Computed values

r2SCAN+rVV10 gives a gain peak (mostly the antisymmetric N-H stretch of weakly hydrogen-bonded NH2 bonded to Si) in the infrared difference spectrum (after less before, reacting groups only, field normal to the surface, 20 cm-1 line width) of the step N-H* + SiMe3Cl → N-SiMe2Cl* + CH4 on β-Si3N4(0001) with surface densities of 6.0 nm⁻² for NH2 and 6.0 nm⁻² for NH (1.5 nm² supercell) (remark: not checked against measurements; the product may have lower forms) a height-matched single-line IR intensity gained per simulation cell of 14 km/mol.
r2SCAN+rVV10 predicts that a gain peak (mostly the symmetric Ge-H stretch of GeH3 bonded to Si) in the infrared difference spectrum (after less before, reacting groups only, field normal to the surface, 20 cm-1 line width) of the step GeH4(g) → GeH3* + H* (at the two atoms of one dimer (bare Si and bare Si)) on adsorbate-free Si(001)-(2x1) (2.4 nm² supercell) (remark: not checked against measurements; this method's intensities are noisy on Si and Ge, and weak ones by twofold or more; the product may have lower forms) has a height-matched single-line IR intensity gained per simulation cell of 16 km/mol.
r2SCAN+rVV10 gives a gain peak (mostly the symmetric C-H stretch of CH2 bonded to two C) in the infrared difference spectrum (after less before, reacting groups only, field normal to the surface, 20 cm-1 line width) of the step O-H* + Ru(EtCp)(dmpd) → O-Ru(EtCp)* + Hdmpd (dmpd = 2,4-dimethylpentadienyl) on (101)-oriented alpha-cristobalite SiO2 with 4.9 Q3 Si-OH surface sites per nm² (1.6 nm² supercell) (remark: not checked against measurements; the product may have lower forms) a height-matched single-line IR intensity gained per simulation cell of 23 km/mol.